First-principles data

According to transition-state theory on rev-vdW-DF2//r2SCAN+rVV10, methanesulfonic acid adsorbed on methylated amorphous SiO2 as a model for SiOCH, with 2.8 Si–CH3 nm⁻² and 1.4 OH nm⁻² (1.45 nm² periodic slab model) (remark: not checked against measurements; one patch of a glass that a learned potential made; the slab may have a lower form) has an Arrhenius activation energy for molecular desorption (250 °C) of 0.81 eV, a common logarithm of k_des in s⁻¹ for the molecularly adsorbed species leaving intact at 150 °C of 8.0, a common logarithm of k_des in s⁻¹ for the molecularly adsorbed species leaving intact at 250 °C of 9.9, a common logarithm of k_des in s⁻¹ for the molecularly adsorbed species leaving intact at 350 °C of 11.1 and a common logarithm of k_des in s⁻¹ for the molecularly adsorbed species leaving intact at 450 °C of 12.0.

At the transition-state theory on r2SCAN+rVV10 level, bis(ethylbenzene)molybdenum adsorbed on a full inhibitor layer of 3-hexyne (bound by hexyne → C6H9* + ½ H2; 3.4 per nm²) on clean W(110) surface (1.48 nm² periodic slab model) (remark: not checked against measurements; a structure isn't fully relaxed; with estimated vibrations) shows an Arrhenius activation energy for molecular desorption (250 °C) of 0.74 eV, a log10 of the prefactor of molecular desorption in s⁻¹ at 250 °C of 18.4, a common logarithm of k_des in s⁻¹ for the molecularly adsorbed species leaving intact at 150 °C of 9.7, a common logarithm of k_des in s⁻¹ for the molecularly adsorbed species leaving intact at 250 °C of 11.4 and a common logarithm of k_des in s⁻¹ for the molecularly adsorbed species leaving intact at 350 °C of 12.5.

At the transition-state theory on r2SCAN+rVV10 level, (cyclopentadienyl)tris(dimethylamido)hafnium adsorbed on a full inhibitor layer of CF3COOH (bound by CF3COOH → C2O2F3* + ½ H2; 6.3 per nm²) on clean Ru(0001) surface (1.57 nm² periodic slab model) (remark: not checked against measurements; the adsorbed precursor is ionized, so this holds only at about one per cell; with estimated vibrations) shows an Arrhenius activation energy for molecular desorption (250 °C) of 0.79 eV, a log10 of the prefactor of molecular desorption in s⁻¹ at 250 °C of 19.1, a common logarithm of k_des in s⁻¹ for the molecularly adsorbed species leaving intact at 150 °C of 9.7, a common logarithm of k_des in s⁻¹ for the molecularly adsorbed species leaving intact at 250 °C of 11.5 and a common logarithm of k_des in s⁻¹ for the molecularly adsorbed species leaving intact at 350 °C of 12.7.

At the transition-state theory on ωB97M-V//r2SCAN+rVV10 level, tricarbonyl(cycloheptatriene)molybdenum adsorbed on AlN(0001) slab in which three of every four top aluminum atoms carry NH2 and the fourth carries NH3 (1.00 nm² periodic slab model) (remark: not checked against measurements; the polar slab has an unscreened field) shows an Arrhenius activation energy for molecular desorption (250 °C) of 0.65 eV, a common logarithm of k_des in s⁻¹ for the molecularly adsorbed species leaving intact at 150 °C of 9.9, a common logarithm of k_des in s⁻¹ for the molecularly adsorbed species leaving intact at 250 °C of 11.4, a common logarithm of k_des in s⁻¹ for the molecularly adsorbed species leaving intact at 350 °C of 12.4 and a common logarithm of k_des in s⁻¹ for the molecularly adsorbed species leaving intact at 450 °C of 13.1.

According to transition-state theory on rev-vdW-DF2//r2SCAN+rVV10, HfCl4 adsorbed on a full inhibitor layer of acetylacetone (enol) (bound by Hacac + OH* → C5H7O2* + H2O; 2.0 per nm²), less one molecule per cell, on OH-terminated amorphous TiO2 (4.1 OH nm⁻²) (1.46 nm² periodic slab model) (remark: not checked against measurements; a better pose may have been missed; one patch of a glass that a learned potential made; with estimated vibrations) has an Arrhenius activation energy for molecular desorption (250 °C) of 1.35 eV, a common logarithm of k_des in s⁻¹ for the molecularly adsorbed species leaving intact at 150 °C of 1.9, a common logarithm of k_des in s⁻¹ for the molecularly adsorbed species leaving intact at 250 °C of 5.0 and a common logarithm of k_des in s⁻¹ for the molecularly adsorbed species leaving intact at 350 °C of 7.1.

At the transition-state theory on optB88-vdW//r2SCAN+rVV10 level, RuO4 adsorbed on TiN(111), with a full layer of NH in the places of the next N (0.93 nm² cell) (remark: not checked against measurements; a structure isn't fully relaxed; includes a rearrangement of the surface) shows an Arrhenius activation energy for molecular desorption (250 °C) of 2.35 eV, a common logarithm of k_des in s⁻¹ for the molecularly adsorbed species leaving intact at 150 °C of -11.6, a common logarithm of k_des in s⁻¹ for the molecularly adsorbed species leaving intact at 250 °C of -6.2, a common logarithm of k_des in s⁻¹ for the molecularly adsorbed species leaving intact at 350 °C of -2.6 and a common logarithm of k_des in s⁻¹ for the molecularly adsorbed species leaving intact at 450 °C of 0.0.

According to transition-state theory on optB88-vdW//r2SCAN+rVV10, isopropanol adsorbed on bare Mo(110) (1.12 nm² cell) (remark: not checked against measurements) has an Arrhenius activation energy for molecular desorption (250 °C) of 0.99 eV, a common logarithm of k_des in s⁻¹ for the molecularly adsorbed species leaving intact at 150 °C of 5.0, a common logarithm of k_des in s⁻¹ for the molecularly adsorbed species leaving intact at 250 °C of 7.3, a common logarithm of k_des in s⁻¹ for the molecularly adsorbed species leaving intact at 350 °C of 8.8 and a common logarithm of k_des in s⁻¹ for the molecularly adsorbed species leaving intact at 450 °C of 9.9.

At the transition-state theory on ωB97M-V//r2SCAN+rVV10 level, W(CO)6 adsorbed on non-crystalline Si3N4 with 4.3 surface NH2 and 4.3 surface NH per square nanometer (1.16 nm² periodic slab model) (remark: not checked against measurements; one patch of a glass that a learned potential made; the slab has a lower form) shows an Arrhenius activation energy for molecular desorption (250 °C) of 0.52 eV, a common logarithm of k_des in s⁻¹ for the molecularly adsorbed species leaving intact at 150 °C of 10.6, a common logarithm of k_des in s⁻¹ for the molecularly adsorbed species leaving intact at 250 °C of 11.9 and a common logarithm of k_des in s⁻¹ for the molecularly adsorbed species leaving intact at 350 °C of 12.6.

According to transition-state theory on optB88-vdW//r2SCAN+rVV10, tricarbonyl(trimethylenemethane)ruthenium adsorbed on a full inhibitor layer of pivalic acid (bound by tBuCOOH → C5H9O2* + ½ H2; 3.4 per nm²), less one molecule per cell, on clean Cu(111) surface (1.48 nm² periodic slab model) (remark: not checked against measurements; the inhibitors move aside, over an unknown barrier; with estimated vibrations) has an Arrhenius activation energy for molecular desorption (250 °C) of 0.51 eV, a common logarithm of k_des in s⁻¹ for the molecularly adsorbed species leaving intact at 150 °C of 11.5 and a common logarithm of k_des in s⁻¹ for the molecularly adsorbed species leaving intact at 250 °C of 12.7.

According to transition-state theory on r2SCAN+rVV10, diethyl sulfide adsorbed on OH-terminated amorphous HfO2 (6.7 OH nm⁻²) (1.19 nm² periodic slab model) (remark: not checked against measurements; one patch of a glass that a learned potential made) has an Arrhenius activation energy for molecular desorption (250 °C) of 1.09 eV, a log10 of the prefactor of molecular desorption in s⁻¹ at 250 °C of 16.9, a common logarithm of k_des in s⁻¹ for the molecularly adsorbed species leaving intact at 150 °C of 3.9, a common logarithm of k_des in s⁻¹ for the molecularly adsorbed species leaving intact at 250 °C of 6.4, a common logarithm of k_des in s⁻¹ for the molecularly adsorbed species leaving intact at 350 °C of 8.0 and a common logarithm of k_des in s⁻¹ for the molecularly adsorbed species leaving intact at 450 °C of 9.2.

According to transition-state theory on optB88-vdW//r2SCAN+rVV10, HfCl4 adsorbed on a full inhibitor layer of bis(dimethylamino)dimethylsilane (bound by SiMe2(NMe2)2 + 2 H* → SiC4H13N* + C2H7N; 2.0 per nm²), less one molecule per cell, on a-WO3 surface (4.1 OH nm⁻²) representing the native oxide of tungsten (1.46 nm² periodic slab model) (remark: not checked against measurements; one patch of a glass that a learned potential made; with estimated vibrations) has an Arrhenius activation energy for molecular desorption (250 °C) of 2.03 eV, a common logarithm of k_des in s⁻¹ for the molecularly adsorbed species leaving intact at 150 °C of -6.4, a common logarithm of k_des in s⁻¹ for the molecularly adsorbed species leaving intact at 250 °C of -1.8 and a common logarithm of k_des in s⁻¹ for the molecularly adsorbed species leaving intact at 350 °C of 1.3.

At the transition-state theory on optB88-vdW//r2SCAN+rVV10 level, Mo(CO)6 adsorbed on a full inhibitor layer of ethanethiol (bound by EtSH + OH* → C2H5S* + H2O; 4.5 per nm²), less one molecule per cell, on amorphous Al2O3 with 7.2 OH per nm² (1.11 nm² cell) (remark: not checked against measurements; one patch of a glass that a learned potential made; the slab has a lower form; with estimated vibrations) shows an Arrhenius activation energy for molecular desorption (250 °C) of 0.72 eV, a common logarithm of k_des in s⁻¹ for the molecularly adsorbed species leaving intact at 150 °C of 7.9, a common logarithm of k_des in s⁻¹ for the molecularly adsorbed species leaving intact at 250 °C of 9.5 and a common logarithm of k_des in s⁻¹ for the molecularly adsorbed species leaving intact at 350 °C of 10.6.